Calculated properties

We ran PW6B95-D3(BJ)//ωB97X-D3(BJ) on the formation of CuH(NH2)Cl from CuCl and NH3 by gas-phase oxidative addition (remark: the same calculation in ωB97M-V missed its lab check on transition metals' reaction enthalpies; a species has a lower, rearranged form; a species is a high-lying triplet, not what would really form) and found that its reaction enthalpy at 298 K is 199.3 kJ/mol.
When the gas-phase reaction InCp3 + H2O → InCp2(OH) + CpH is calculated with PBE0-D3(BJ) (remark: not checked against measurements), the reaction enthalpy at 298 K is 25.9 kJ/mol and the reaction entropy at 298 K and 1 bar is 8 J/(mol K).
We ran PBE0-D3(BJ)//ωB97X-D3(BJ) on the exchange reaction RuF5(g) + SiH2Cl2(g) → RuHF4(g) + SiHCl2F(g) (remark: not checked against measurements) and found that its reaction enthalpy at 298 K is -223.7 kJ/mol.
We ran RPBE//PBE0-D3(BJ) on the gas-phase reaction CH3C(CH2)NCCH2 → CH3CCH2 + CH2CN (remark: not checked against measurements) and found that its reaction enthalpy at 298 K is 241.5 kJ/mol.
When the gas-phase oxidative addition Rh(MeCp) + SiH2Cl2 → RhH(SiHCl2)(MeCp) is calculated with ωB97M-V//ωB97X-D3(BJ) (remark: this method missed its lab check on transition metals' reaction enthalpies), the reaction enthalpy at 298 K is -209.8 kJ/mol, the Gibbs energy of reaction at 100 °C and 1 bar is -139.6 kJ/mol, the Gibbs energy of reaction at 200 °C and 1 bar is -119.9 kJ/mol, the Gibbs energy of reaction at 300 °C and 1 bar is -100.3 kJ/mol and the Gibbs energy of reaction at 400 °C and 1 bar is -80.8 kJ/mol.
We ran CCSD(T)//ωB97X-D3(BJ) on the gas-phase oxidative addition CoCp(CO) + CH4 → CoH(CH3)Cp(CO) (remark: the same calculation in ωB97M-V missed its lab check on transition metals' reaction enthalpies; a large T1 diagnostic; a species has a lower, rearranged form; a species is a high-lying singlet, not what would really form) and found that its reaction enthalpy at 298 K is -8.0 kJ/mol.
We ran PBE0-D3(BJ)//ωB97X-D3(BJ) on the gas-phase reaction Hf(CH3)2Cp2 + B(OH)(OSiH3)2 → Hf(OB(OSiH3)2)(CH3)2Cp + CpH (second reactant: a molecular model of boron's hydroxyl; surface modeled: silica) (remark: not checked against measurements) and found that its reaction enthalpy at 298 K is 8.9 kJ/mol.
When the gas-phase reaction cyclo[C(CH3)(SiI3)CHCHCHCH] → cyclo[C(CH3)(SiI2)CHCHCHCH] + I is calculated with ωB97M-V//PBE0-D3(BJ) (remark: not checked against measurements), the reaction enthalpy at 298 K is 285.6 kJ/mol.